First-principles data

Within rev-vdW-DF2, H2 adsorbed on the (0001) surface of Ru precovered with 3.1 Me-amd per nm² (1.59 nm² cell, Me-amd: N,N'-dimethylacetamidinate) (remark: this method missed its lab check on clean surfaces; an adsorbed state may be short-lived) is found to have an adsorption energy (negative if bound) of -0.35 eV.
CH3CH2I/Rh(111) with 1.9 acac nm⁻² preadsorbed (1.57 nm² cell, acac: acetylacetonate) was studied in rev-vdW-DF2 (remark: this method missed its lab check on clean surfaces), where its adsorption energy (negative if bound) equals -1.14 eV.
Within rev-vdW-DF2, MoO2Cl2 adsorbed on Mo(321) precovered with 5.4 Al per nm² (1.11 nm² cell) (remark: this method missed its lab check on clean surfaces; it may split as it lands) is found to have an adsorption energy (negative if bound) of -5.27 eV.